Simulation summary

[HSE06 + SOC] Se for Si in plane 3 (site 2, with 1 Ge and 3 Si as neighbours) at a contact of amorphous Ti0.33(Si,Ge)0.67 on Si0.5Ge0.5, sample 4: segregation energy E_seg from the bulk = -1.04 eV, n-SBH change = -0.210 eV
[r2SCAN (our DFT code, on a learned potential's structure, mesh ang: 28, transmission mesh ang: 130)] Σ = 27 (115) copper grain boundary: grain boundary specific resistivity = 0.083 fΩ m²
[r2SCAN (VASP, unrelaxed, cells: 2)] substitutional P on Si site 5 (1 Ti and 4 Si neighbours) in plane 1 of the a-Ti0.50Si0.50/Si contact (wide sample 6): segregation energy E_seg from the bulk = -0.4 eV, n-SBH change = -0.089 eV
[HSE06 (VASP, on relaxed structures, arrangements: 3)] elementary Ge diffusion step along the Si⁰–C–O linkage (substitutional C at the Si²⁺ position) at the interface between (001)-oriented silicon and SiO2, strained by +4.0% (structural model B, entry 12, with Si–Si of 2.34 Å and Si–O–Si of 138°): total-energy change for the migration step = -2.95 eV
[HSE06 (VASP, free layers: 2, layers: 4)] O* on the Os(0001)-supported Re monolayer with +3% applied strain: adsorption energy of atomic oxygen at 1/4 monolayer coverage = -3.77 eV, ΔWF at 1/4 ML coverage = 0.00 eV
[r2SCAN (VASP, on a learned potential's structure)] O hopping along O-Si⁴⁺-O at a Si(001)/SiO2 interface, model B (around 12: Si-O-Si 138° and 133°) at +2.0% strain: total-energy change for the migration step = -0.470 eV
[the mean of r2SCAN and BEEF-vdW] O/W(110) (30 L O2 at 200 K): differential adsorption energy ΔE_diff of the last O adatoms = -3.38 eV, average adsorption energy per O atom = -3.86 eV
[HSE06 (VASP, unrelaxed, k points: 2)] boron dopant replacing silicon at site 2 of atomic plane 5 (coordinated by 4 Si) at the interface between silicon and amorphous Ti0.50Si0.50, sample 5: segregation energy E_seg from the bulk = -0.72 eV, n-SBH change = 1.003 eV
[HSE06 (CP2K, on relaxed structures)] Sb migration along the Si⁰–Si²⁺–O path at the Si(001)/SiO2 interface (model B, entry 62, Si–Si bond length 2.35 Å, Si–O–Si bond angle 160°): formation energy with the atom's chemical potential taken in crystalline Si = 3.06 eV
[HSE06 + SOC] substitutional Sn on Si site 4 (7 Ti and 3 Si neighbors) in the film of the amorphous Ti0.50Si0.50/Si contact (sample 3): segregation energy E_seg from the bulk = 1.15 eV, n-SBH change = 0.02 eV
[r²SCAN] As dopant occupying Si site 22 in the amorphous Ti0.50Si0.50 contact film on Si (wide sample 6, neighboring atoms: 5 Ti and 2 Si): excess volume introduced by the dopant = 1.39 Å^3, residual energy following removal of the dopant impurity = 0.00041 eV, magnitude of the residual volume change after removing the dopant = 0.099 Å^3
[r2SCAN (VASP, relaxed, k points: 4)] B for Ge in the film (site 1, with 5 Ti and 1 Ge as neighbours) at a contact of amorphous Ti0.50(Si,Ge)0.50 on Si0.5Ge0.5, sample 13: segregation energy E_seg from the bulk = -0.03 eV, n-SBH change = 0.181 eV, excess volume introduced by the dopant = 1.66 Å^3
[r2SCAN (VASP, relaxed, arrangements: 3)] Si hopping along Si³⁺-O-Si⁴⁺ at a Si(110)/SiO2 interface, model C (across 13: Si-O-Si 136°) at +3.2% strain: total-energy change for the migration step = 0.07 eV
[r2SCAN (our DFT code, on a learned potential's structure, mesh ang: 32)] a Σ3(112) grain boundary in W with F in hole 1 and Si in hole 3 and P for its tight atom, in a 3-fold cell: grain boundary segregation energy per defect = -0.16 eV
[BEEF-vdW (VASP)] oxygen on the Ir(111)-supported Pt monolayer following 10 L O2 exposure at 450 K: differential adsorption energy ΔE_diff of the last O adatoms = -0.55 eV, average adsorption energy per O atom = -0.47 eV
[r2SCAN (our DFT code, on a learned potential's structure, transmission mesh ang: 130)] a (11-24) grain boundary in Ru: grain boundary specific resistivity = 0.684 fΩ m²
[r²SCAN] Sb for Ge in plane 1 (site 3, with 1 Ti, 2 Ge and 1 Si as neighbours) at a contact of amorphous Ti0.33(Si,Ge)0.67 on Si0.5Ge0.5, sample 2: excess volume introduced by the dopant = 6.00 Å^3, residual energy following removal of the dopant impurity = -0.00042 eV, magnitude of the residual volume change after removing the dopant = 0.0057 Å^3
[MP2 (PySCF)] C2H4 leaving F3Si-CH2CH2F: activation barrier = 1.272 eV
[HSE06 + SOC] wide sample 3 of the contact of amorphous Ti0.50(Si,Ge)0.50 on Si0.5Ge0.5 with Ge replaced by S at plane 4, site 6 (1 Ge and 3 Si neighbours): segregation energy E_seg from the bulk = -1.02 eV, n-SBH change = -0.667 eV
[r2SCAN (VASP, on a learned potential's structure, spin orbit: False)] O–Sn_Si–O hop of Mg at Si(110)/SiO2 (model A, site 20, Sn at the Si⁴⁺ position, θ(Si–O–Si) = 139°, 135°): formation energy with the atom's chemical potential taken in crystalline Si = -5.71 eV
[MP2 (Psi4)] pathway for SiH(OH) insertion into the H3Si-SH bond: E(products) − E(reactants) = -194.56 kJ mol⁻¹
[HSE06 + SOC] substitutional Sb on Si site 2 (1 Ti and 4 Si neighbours) in plane 1 of the a-Ti0.50Si0.50/Si contact (wide sample 9): segregation energy E_seg from the bulk = -1.17 eV, n-SBH change = -0.086 eV
[HSE06 (VASP, on a learned potential's structure, mesh: 2)] B hopping along Si⁰-Si³⁺-S(for O) at a Si(110)/SiO2 interface, model C (entry 1: Si-Si 2.43 Å, Si-O-Si 123°) at -3.0% strain with charge +1: total-energy change for the migration step = -1.23 eV
[BEEF-vdW (VASP)] oxygen on Os(0001), after 100 L of O2 at 300 K: differential adsorption energy ΔE_diff of the last O adatoms = -1.65 eV, average adsorption energy per O atom = -2.03 eV
[the mean of r2SCAN and BEEF-vdW] oxygen on the Ru(0001)-supported Pd monolayer following 30 L O2 exposure at 200 K: differential adsorption energy ΔE_diff of the last O adatoms = -0.77 eV, average adsorption energy per O atom = -0.76 eV
[HSE06 (VASP, on relaxed structures, arrangements: 3, force limit: 0.025, test path: True)] hydrogen diffusion via Si⁰–Si²⁺–O in Si(001)/SiO2 interface model A (entry 20, d(Si–Si) = 2.36 Å, ∠Si–O–Si = 139°) with charge q = +1: E_m = 1.67 eV
[HSE06 (VASP, on a learned potential's structure)] P hop via Si2+–O–Si4+ (Si(001)/SiO2 interface, model B, crossing 29, θ(Si–O–Si) = 160°, q = +1): total-energy change for the migration step = 0.880 eV
[LDA (CP2K, on a learned potential's structure, grid ry: 600, mesh ang: 28, transmission mesh ang: 130)] a Σ9(114) grain boundary in Cu with O for its tight atom: grain boundary specific resistivity = 0.501 fΩ m²
[HSE06 (VASP, unrelaxed, k points: 2)] Ga for Si in plane 3 (site 1, with 3 Ge and 1 Si as neighbours) at a contact of amorphous Ti0.50(Si,Ge)0.50 on Si0.5Ge0.5, sample 4: segregation energy E_seg from the bulk = -0.76 eV, n-SBH change = 0.428 eV
[a tunnelling model on HSE06 + SOC] boron replacing silicon at site 3 (surrounded by 2 Ni and 3 Si) in atomic plane 1 of sample 4 of an amorphous Ni0.50Si0.50 contact on silicon: log10 of the specific contact resistivity in Ω·cm² = -9.25
[r²SCAN] a (10-14) grain boundary in Ru with O in hole 1 and N in hole 3: excess volume ΔV/A = 0.558 Å, grain boundary specific resistivity = 0.792 fΩ m²
[r2SCAN (VASP, unrelaxed, k points: 2)] Ga for Si in plane 2 (site 2, with 4 Si as neighbours) at a contact of amorphous Ti0.33Si0.67 on Si, sample 4: segregation energy E_seg from the bulk = -0.4 eV, n-SBH change = 0.538 eV